Calculated properties

LaSc₂ in P3̄m1, trigonal / r2SCAN / states at the Fermi level per eV per atom of its element (La 5d): 0.93 / states at the Fermi level per eV per atom of its element (La 4f): 0.11 / states at the Fermi level per eV per atom of its element (Sc 3d): 0.74
SrCuGa in P6̄2m, hexagonal / r2SCAN / states at the Fermi level per eV per atom of its element (Sr 4d): 0.59 / states at the Fermi level per eV per atom of its element (Cu 3d): 0.094 / states at the Fermi level per eV per atom of its element (Ga 4s): 0.043 / states at the Fermi level per eV per atom of its element (Ga 4p): 0.57
Ag₄Ru₆O₁₉ in I23, cubic / r2SCAN / states at the Fermi level per eV per atom of its element (Ag 4d): 0.70 / states at the Fermi level per eV per atom of its element (Ru 4d): 0.53 / states at the Fermi level per eV per atom of its element (O 2p): 0.33
Ti4Ir7Sn6 in Im-3m / r2SCAN / states at the Fermi level per eV per atom of its element (Ti 3d): 1.03 / states at the Fermi level per eV per atom of its element (Ir 5d): 0.20 / states at the Fermi level per eV per atom of its element (Sn 5s): 0.009 / states at the Fermi level per eV per atom of its element (Sn 5p): 0.055